| crystal | system | theory | remark | ¹⁷O quadrupole coupling constant (C_Q) [MHz] |
|---|---|---|---|---|
| a-In–Ga–Zn–O with cation ratio In:Ga:Zn = 2:3:1 | O atom (bonded to 3 Ga; 2.76 Å from the defect) at interstitial H (charge +1; as a hydroxyl; nearest metals Ga at 2.4 Å, Ga at 2.6 Å, In at 2.7 Å, Ga at 2.8 Å and Ga at 3.0 Å) | LAK on r2SCAN geometries | such values missed their lab check; a learned potential made the glass | 4.49 |